Simulation summary

Calculations on AcAs (actinium arsenide) (space group Fm-3m, #225) (start: r²SCAN) with GW (G0W0@r2SCAN) yield a calculated bandgap energy of 0.45 eV.
Calculations on Sn3Te2Se (space group Cm, #8) with hybrid DFT (HSE06) yield a calculated bandgap energy of 0.20 eV.
With hybrid DFT (HSE06), we obtain for TlIn(PO4)F (space group Pna21) a calculated bandgap energy of 5.40 eV.
Calculations on CdInGaGeN4 (space group Pc, #7) with QSGW yield a calculated bandgap energy of 2.62 eV.